Cu2CdTiS4 [I-42m]; HSE; computed minimum vertical band gap 1.959 eV
RbAsTe2 [R3m]; DD-r2SCANH; computed minimum vertical band gap 1.545 eV
wurtzite cadmium(II) selenide [P63mc], +2% biaxial (10-10) strain at constant perpendicular cell length; r²SCAN; computed minimum vertical band gap 0.958 eV; vs lab value: unstrained CdSe (P63mc): band gap = 1.8 eV (295 K)
Sr2AuP [R-3m]; HSE; computed minimum vertical band gap 0.942 eV